Simulation summary

Calculations on an O atom (bonded to 2 In and 1 Ga; 2.79 Å from the defect) at an O vacancy holding one H (charge +1; as H on metal; the missing O was bonded to 3 In and 1 Ga; nearest metals Ga at 1.9 Å, In at 2.2 Å, In at 2.4 Å, In at 2.6 Å and Zn at 3.3 Å) in underdense amorphous InGaZnO4 of density 5.53 g/cm³ with r2SCAN (remark: not checked against measurements; a learned potential made the glass; includes a lasting rearrangement of the glass; without the cell's charged background, about 0.2 eV higher per unit of positive charge; with the core hole its sign may differ) yield an O 1s binding energy shift without final-state effects, relative to the O average in the defect-free film of -0.23 eV and a ΔEB(O 1s, initial state) with respect to the same site in the defect-free cell of 0.00 eV.